Computed values

ordered In$_{0.5}$Al$_{0.5}$As$_{0.5}$Sb$_{0.5}$ [No. 160], $\mathrm{Sn_{In}}$, site fraction 1/7 | DFT-PBE | substitution energy: 0.85 eV
Al4P3Sb [R3m], Fe substituting for Al (site 4 of 4), 1 in 16 | MACE-MPA-0 (machine-learned potential) | substitution energy: 1.89 eV
antimony tribromide [No. 12], $\mathrm{Te_{Br}}$ (site 2 of 2), site fraction 1/24 | PBEsol+D3 (remark: doubtful: it includes the strain energy of another functional's geometry) | substitution energy: 2.32 eV
ordered MoS$_{0.5}$Se$_{1.5}$ [No. 156], $\mathrm{P_{S}}$ (site 2 of 2), site fraction 1/6 | PBE+D3(BJ) | substitution energy: 1.65 eV
B$_5$P$_3$As$_2$ [No. 44], $\mathrm{Se_{P}}$ (site 2 of 2), site fraction 1/9 | PET-MAD-S 1.6 (machine-learned potential) | substitution energy: 1.09 eV
rock-salt hafnium mononitride, $\mathrm{Nb_{Hf}}$, site fraction 1/27 | DFT-PBE (remark: doubtful) | substitution energy: 1.28 eV
HfTa$_2$C$_3$ (hafnium tantalum carbide) [No. 139], $\mathrm{Zr_{Hf}}$, site fraction 1/5 | WC (remark: doubtful: it includes the strain energy of another functional's geometry) | substitution energy: 0.24 eV
ordered Cd$_{0.5}$Zn$_{0.5}$Te [No. 156], $\mathrm{Li_{Zn}}$, site fraction 1/9 | DFT-PBE | substitution energy: -0.27 eV